The point defect Cd_In in Zn₃InGaO₆ (R3m) (1 in 4) was studied in revPBE+D3(BJ) (remark: doubtful: it includes the strain energy of another functional's geometry), where its substitution energy equals 2.93 eV.
Experimentally, NiO (Fm-3m) has a density of 6.72 g/cm³ (298 K). nickel monoxide (NiO) (P4₂/mmc) was studied in DFT (PBEsol), where its lattice constant a equals 2.782 Å, its lattice constant c equals 4.958 Å, its density equals 6.462 g/cm³, its mean distance to the nearest neighbour equals 1.863 Å and its shortest distance between two atoms equals 1.863 Å.
a (112̄0)-oriented Cd₂SeTe surface (P3m1) (9.1 Å film) was studied in DFT (r2SCAN), where its surface energy equals 0.24 J/m2.
The (100) surface of Cs2InAlBr4Cl2 (I4/mmm) (7.9 Å film) was studied in MACE-MPA-0 (machine-learned potential) (remark: doubtful: the cells may differ in a second way, such as a distortion that only some of them made, so their differences needn't come from the stated change), where its surface energy equals 0.00 J/m2.
Within r2SCAN+rVV10, the point defect Pb_Ti in TiZrCN (P4/mmm) (1 in 8) is found to have a density of states within about 0.4 eV of the Fermi level of 0.304 states/eV per atom.
Al3GaO6 (R3) was studied in SevenNet-l3i5 (machine-learned potential), where its formation energy equals -2.71 eV/atom.
Within r2SCAN+rVV10, the (100) surface of thorium oxyselenide (ThOSe) (P4/nmm) (6.0 Å film) (remark: doubtful: it includes the strain energy of another functional's geometry) is found to have a surface energy of 1.40 J/m2.
Within DFT (PBEsol), a (110)-oriented LiAgTe surface (F4̄3m) (6.9 Å film) is found to have a mean distance to the nearest neighbour of 2.743 Å, a distance between the film's outermost nuclei of 5.007 Å and a shortest distance between two atoms of 2.713 Å.
Within HSE06@PBE, a (112̄0)-oriented InAlSb₂ surface (P3m1) (4.5 Å film) is found to have an ionization potential of 5.52 eV.
a (100)-oriented Na₃BiO₄ surface (I4̄2m) (13.1 Å film) was studied in DFT (r2SCAN), where its electron affinity equals 4.92 eV.
A 2D sheet of SnMgTiTe₄ (R3m) (1 layer) was studied in rev-vdW-DF2, where its computed band gap equals 0.00 eV.
Within HSEsol, a (112̄0)-oriented InGaSb₂ surface (P3m1) (6.7 Å film) is found to have an ionization potential of 5.35 eV.